Compound & Space group & System & Method & Remark & Result \\
\hline
a Si dangling bond (backed by three O) near the interface of SiO2 on Si(001) (model 3) & - & 3.6 Å into the amorphous SiO2 from interface 2, total charge 0, reaction: Si• + H2 → Si-H + H & HISS & one path at one site in one model; the same calculation in HSE06 missed its lab check & forward barrier 0.47 eV; reverse barrier 0.25 eV; reaction energy (final less initial state) 0.23 eV \\
the gas-phase reaction Ta(NtBu)(NEt2)3 + NH3 → Ta(NtBu)(NH2)(NEt2)2 + HNEt2 & - & - & transition-state theory on PBE0-D3(BJ) & not checked against measurements; the barrier from the reactants' complex may be much higher & log10 of the rate per molecule in s⁻¹ under 100 Pa of the co-reactant (200 °C) -2.3; log10 of the rate per molecule in s⁻¹ under 100 Pa of the co-reactant (300 °C) -1.6; log10 of the rate per molecule in s⁻¹ under 100 Pa of the co-reactant (400 °C) -1.1 \\
Si & - & vacancy-O pair (V_Si–O_i), net spin 1 μB at charge +1 and 0 μB at charge 0 & HISS & a lower electronic state was found; one vibration describes it poorly; such values missed their lab check & effective phonon energy (charge +1, along the +1/0 configuration coordinate) 19 meV; Huang Rhys factor (charge 0, from the geometry of charge +1) 28; effective phonon energy (charge 0, along the +1/0 configuration coordinate) 13 meV; emission width at 0 K (electron capture at charge +1) 0.11 eV \\
AlN & P6_3mc & wurtzite structure, in shear on (11-22) along [11-2-3], other stresses relaxed & r²SCAN & - & shear modulus (at small strain) 141 GPa \\
bare Pnma-NiSi(010) (b < a, c) & - & MoCl5 adsorbed on a full inhibitor layer of aniline (bound by aniline → C6H6N* + H*; 2.7 per nm²), less one molecule per cell,, 1.13 nm² cell & r2SCAN+rVV10 & the slab has a lower form & shortest distance from the molecule's Cl to the surface's Ni 2.30 Å; shortest distance from the molecule's Cl to the surface's Si 2.26 Å; shortest distance from the molecule's Mo to the surface's Si 2.43 Å; height of the precursor's Mo above the undisturbed layer's top heavy atom -2.3 Å; net Bader charge of the adsorbed molecule -1.54 e \\
gas-phase dissociative electron attachment e⁻ + SnMe3(OPh) → SnMe2(OPh) + CH3⁻ & - & - & B2GP-PLYP-D3(BJ)//ωB97X-D3(BJ) & not checked against measurements & thermochemical threshold energy at 0 K 2.92 eV \\
isolated Li⁰–Li⁰ atom pair & - & lowest electronic state found, the interaction energy over the bare nuclei's repulsion & scalar-relativistic r2SCAN & not checked against measurements & screening function (1.2 Å apart) 0.0362; screening function (1.3 Å apart) 0.0318; screening function (1.4 Å apart) 0.0272; screening function (1.5 Å apart) 0.0220; screening function (1.6 Å apart) 0.0169; screening function (1.8 Å apart) 0.00713 \\
amorphous InGaZnO4 with a low mass density of 4.75 g cm⁻³ & - & Zn atom (bonded to 4 O at 1.87 to 2.14 Å), defect-free, quenched sample 4 & r2SCAN with semicore states & such values missed their lab check; a learned potential made the glass & quadrupole coupling C_Q of ⁶⁷Zn 36.1 MHz \\
beta-Si3N4 & - & Ge incorporated on the N sublattice (GeN), on the N site with 3 Si neighbours at a mean 1.73 Å, net spin 0 μB at charge +1 and 1 μB at charge 0 & HISS & one charge is never the lowest (negative U); other motions may carry the capture; such barriers missed their lab check, and real ones can be far lower & Marcus capture barrier (hole capture at charge 0) 1.34 eV \\
InP(100)-(2×2), ending in P dimers with one H each & - & etch step *In + *PH + HCl(g) + H2O(g) → *In-Cl + *PH-H + H2O(g) (HCl splitting its H-Cl bond over In and PH, with H2O as the proton's relay), 1.39 nm² cell & r2SCAN+rVV10 & not checked against measurements & co-adsorption energy of both molecules before reaction (negative if bound) -0.94 eV; reaction energy (from the separated reactants to the separated products) -1.05 eV; reaction energy (from the separated reactants to the adsorbed products, before desorption) -1.23 eV; desorption energy of the gaseous product 0.18 eV \\
amorphous SiO2 with 4.1 F per nm² & - & reaction F* + RuO4 → RuO4F* (bound by one of its O in the place of that F), 1.45 nm² cell & optB88-vdW//r2SCAN+rVV10 & not checked against measurements; one patch of a glass that a learned potential made; the product is barely a minimum; the slab has a lower form & reaction energy (from the separated reactants to the adsorbed products) 0.92 eV \\
4H-SiC & - & Ge incorporated on the C sublattice (GeC), 4H polytype, hexagonal (h) C site, charge +1, 1 unpaired electron & HSE & rough, as its electronic state depends on the k-points; the force constants are rough; one k-point may split these falsely by several percent & on-site force constant of Ge (softest direction) 17.4 eV/Å²; on-site force constant of Ge (intermediate direction) 23.6 eV/Å²; on-site force constant of Ge (stiffest direction) 26.6 eV/Å² \\
missing O atom near the interface of an Al2O3 film on Al0.25Ga0.75N(0001) & - & 0.8 Å into the amorphous Al2O3 from interface 1, the Ga face, (0001), of Al0.25Ga0.75N against Al2O3, at a site bonded to 2 Al + 1 Ga & HSE & one site in one model; shallow levels aren't counted; a nearby site is lower; a lower state of another sort isn't counted; a lower structure may be missing & stable charge with the Fermi level at the VBM of Al0.25Ga0.75N 2 e; stable charge with the Fermi level at the CBM of Al0.25Ga0.75N 0.00 e \\
fourth transition state in the aqueous cleavage of the Si-O bond of Si(OSi(OH)3)2F-OSi(OH)3 (a cluster model of SiO2) by water & - & 3 further explicit waters, in pure water, associative path; at this point: Si-O breaks & B3LYP-D4/C-PCM & - & Si-O distance (bond to the leaving group) 2.203 Å; magnitude of the imaginary frequency 84 cm-1 \\
CaTiO3 (perovskite, 8 f.u.) with Y-for-Ca substitution (×2) and Ca vacancy (×1) & - & lowest arrangement found, stress-free, space group Pm, pseudocubic axes a ≤ b ≤ c & PBEsol on r2SCAN+rVV10 geometries & this method missed its lab check & optical permittivity along a 5.98; optical permittivity along b 6.17; optical permittivity along c 6.06 \\
gas-phase reaction SiH3(tBu) → SiH2 + isobutane & - & - & ωB97M-V//PBE0-D3(BJ) & this method missed its lab check & activation enthalpy at 298 K (one step) 290.0 kJ/mol; Gibbs energy of activation at 298 K and 1 bar (one step) 286 kJ/mol; Gibbs energy of activation at 500 K and 1 bar (one step) 284 kJ/mol; Gibbs energy of activation at 700 K and 1 bar (one step) 282 kJ/mol \\
clean tungsten (110) surface & - & reaction [C7H18NSi]* + Hf(NMe2)4 → NMe2* + [C7H18NSi]Hf(NMe2)3* (Hf(NMe2)4 = tetrakis(dimethylamido)hafnium) at a full inhibitor layer of (diethylamino)trimethylsilane (bound by SiMe3(NEt2) → SiC7H18N* + ½ H2; 2.0 per nm²), 1.48 nm² cell, gas at 10 Pa & transition-state theory on r2SCAN+rVV10 & not checked against measurements; an unconfirmed saddle; with estimated vibrations & log10 of the prefactor of the reaction from the adsorbed state in s⁻¹ (250 °C) 8.5; log10 of the rate constant of the reaction from the adsorbed state in s⁻¹ (250 °C) -13.4 \\
crystalline Co & P63/mmc & etch reaction Co(s) + 2 Hacac(g) → Co(acac)2(g) + H2(g) & RPBE//r2SCAN+rVV10 & only r2SCAN+rVV10 has a lab check's verdict; another spin state is close in energy & overall reaction energy per atom removed 0.84 eV \\
second transition state in the aqueous cleavage of the Si-C bond of SiF3-CH2SiH3 (a cluster model of SiC or SiCO) by HF2⁻ & - & 3 further explicit waters, etchant at 1 mol/L, associative path; at this point: Si-F forms and H transfer & ωB97M-V/SMD//B3LYP-D4 & - & Si-C Wiberg bond order (bond to the leaving group) 0.71; intrinsic atomic orbital charge on the central Si 1.92 e; intrinsic atomic orbital charge on the leaving C -1.13 e; Si-F Wiberg bond order (forming bond) 0.21 \\
alpha-Al2O3 & R-3c & Be incorporated on the Al sublattice (BeAl), in its lowest form at each charge & r²SCAN & the supercell may bias an open shell's anisotropy; not checked against measurements & slope of the formation energy with tensile biaxial strain in the (001) plane (charge +1, Fermi level at the valence band top) 127 meV/%; slope of the formation energy with tensile strain under uniaxial stress along [100] (charge +1, Fermi level at the valence band top, minimum over orientations) 39 meV/%; slope of the formation energy with tensile strain under uniaxial stress along [100] (charge +1, Fermi level at the valence band top, maximum over orientations) 51 meV/% \\
gas-phase dissociative ionization e⁻ + AcOtBu → tBu + OAc⁺ (rearranged) + 2 e⁻ & - & parent molecule: tert-butyl acetate & r2SCAN-D4//ωB97X-D3(BJ) & - & thermochemical threshold energy at 0 K 11.19 eV \\
polar orthorhombic (Pca21) HfO2 with Be on 9.38% of the cation sites and compensating vacancies on 4.69% of the O sites & - & stress-free, one quasi-random Hf29Be3O61 cell, uniform polarization reversal with oxygen crossing the cation planes, through Pbcm & LDA & not checked against measurements; the polar phase is strongly distorted; a more distorted form of the stress-free polar phase is lower; includes an atom's hop to another site & switching barrier 133.1 meV per formula unit; energy of the reversed state relative to the start, with the dopants left in place 20.8 meV per formula unit; spontaneous polarization (half the charge switched along c) 74.7 μC/cm² \\
gas-phase reaction Al(N(CH3)2)2Br → Al(N(CH3)2)Br + N(CH3)2 & - & - & a collision-limit estimate on PBE0-D3(BJ) with Lindemann falloff & not checked against measurements & log10 of an upper bound on the rate constant in s⁻¹ (300 °C, in 100 Pa of N2) -12.4 \\
bixbyite In2O3 & Ia-3 & Br incorporated on the O sublattice (BrO), charge +1 & r²SCAN & such values missed their lab check & initial-state O 1s binding-energy shift from the perfect crystal (one atom 2.7 Å from the defect's centre) 0.18 eV; initial-state O 1s binding-energy shift from the perfect crystal (one atom 2.9 Å from the defect's centre) 0.44 eV; initial-state O 1s binding-energy shift from the perfect crystal (mean over 2 atoms 3.0 Å from the defect's centre) 0.45 eV; initial-state O 1s binding-energy shift from the perfect crystal (one atom 3.1 Å from the defect's centre, the 3rd highest in value of 3 sorts there) 0.28 eV; initial-state O 1s binding-energy shift from the perfect crystal (one atom 3.1 Å from the defect's centre, the 2nd highest in value of 3 sorts there) 0.38 eV; initial-state O 1s binding-energy shift from the perfect crystal (one atom 3.1 Å from the defect's centre, the highest in value of 3 sorts there) 0.54 eV \\
GaP & - & interstitial P (P_i), in its lowest form at each charge & HSE & not checked against measurements & relaxation volume (charge +1, Fermi level at the valence band top) 23.2 Å³; relaxation volume (charge +1, Fermi level at the conduction band bottom) 20.0 Å³; slope of the formation energy with tensile biaxial strain in the (001) plane (charge +1, Fermi level at the valence band top, minimum over orientations) -224 meV/%; slope of the formation energy with tensile biaxial strain in the (001) plane (charge +1, Fermi level at the valence band top, maximum over orientations) 12 meV/%; slope of the formation energy with tensile strain under uniaxial stress along [110] (charge +1, Fermi level at the valence band top, minimum over orientations) -118 meV/%; slope of the formation energy with tensile strain under uniaxial stress along [110] (charge +1, Fermi level at the valence band top, maximum over orientations) 24 meV/% \\
monoclinic Ga2O3 & - & Si-vacancy pair (SiGa–VGa), charge -1, spin 1/2, on the Ga site with 4 O at a mean 1.84 Å and the Ga site with 4 O at a mean 1.84 Å, about Cs symmetry, nucleus: Ga with 6 O at 1.91 to 2.05 Å, 2.05 Å from the atom with the most spin, mean of 2 alike & r2SCAN on HSE06 geometries & this charge is never the stable one; the isotropic part lacks core polarization; in a test radical the isotropic part was over 25% off the all-electron value & isotropic ⁶⁹Ga hyperfine coupling a -87.9 MHz; axial ⁶⁹Ga hyperfine coupling b (A∥ = a + 2b) 0.90 MHz \\
doubly H-occupied O vacancy in amorphous indium gallium zinc oxide (In:Ga:Zn = 2:1:3) & - & - & DD-PBE0 & a learned potential made the glass; not checked against measurements & standard deviation over sites of the lowest single-hop barrier (charge 0, H moves among the metals) 0.61 eV \\
Cu2O(100) with 5.6 bridging OH per nm² (a model of copper's native oxide) & - & reaction O-H* + Hf(NMe2)4 → O-Hf(NMe2)3* + HNMe2 (Hf(NMe2)4 = tetrakis(dimethylamido)hafnium) at a full inhibitor layer of bis(dimethylamino)dimethylsilane (bound by SiMe2(NMe2)2 + H* → SiC4H12N* + C2H7N; 1.4 per nm²), 1.43 nm² cell, gas at 10 Pa & transition-state theory on r2SCAN+rVV10 & not checked against measurements; an unconfirmed saddle; with estimated vibrations & log10 of the net rate per site in s⁻¹, ignoring competing reactions (150 °C) 0.7; log10 of the net rate per site in s⁻¹, ignoring competing reactions (250 °C) -0.4; log10 of the net rate per site in s⁻¹, ignoring competing reactions (350 °C) -1.2 \\
amorphous indium gallium zinc oxide with an atomic ratio of In:Ga:Zn = 5:1:3 & - & In atom (neighbours O at 2.14, 2.20, 2.21, 2.29 and 2.34 Å; H at 1.81 Å; nearest metal Zn at 2.96 Å; 1.81 Å from the defect) at interstitial H (charge -1; as H on metal; nearest metals In at 1.8 Å, In at 2.3 Å, In at 2.4 Å, Zn at 2.7 Å and In at 3.4 Å) & HSE06 ΔSCF on r2SCAN geometries & not checked against measurements; a learned potential made the glass; usually not the lowest form at this charge; includes a lasting rearrangement of the glass; without the cell's charged background, about 0.2 eV higher per unit of positive charge & core-level In 3d binding-energy shift (relative to its element's mean in the defect-free film) -0.09 eV \\
dissociative attachment of a free electron to AlCl3 (gas phase, products AlCl2⁻ and Cl) & - & - & PBE0-D3(BJ)//ωB97X-D3(BJ) & not checked against measurements & thermochemical threshold energy at 0 K 2.58 eV \\
an adatom of Ti on free-standing monolayer 1T-ZrSe2 & - & - & HSE & such values missed their lab check & transition level above valence band (+2/+1) 0.53 eV; transition level below conduction band (+2/+1) 0.67 eV; transition level relative to the vacuum level (+2/+1) -5.65 eV; transition level above valence band (+1/0) 0.94 eV; transition level below conduction band (+1/0) 0.27 eV; transition level relative to the vacuum level (+1/0) -5.24 eV \\
fcc Ir(110) roughened by a half-monolayer strip of its own atoms between two straight steps & - & steps about 15.4 Å apart, 84 Å² surface cell & r2SCAN + Boltzmann transport & this method missed its lab check & diffuseness 1 - p of electron scattering (share of drift momentum lost, 0 if specular) 0.677; added resistivity times thickness per surface of a thick film (averaged over current directions) 4.73 μΩ cm nm; added resistivity times thickness per surface of a thick film (current along [1-10], parallel to the steps) 3.01 μΩ cm nm; added resistivity times thickness per surface of a thick film (current along [001], across the steps) 6.46 μΩ cm nm \\